First-principles data

In2GaN3(100) slab [Cmc21], 10.4-Å-thick slab | DFT-LDA | EA 4.9 eV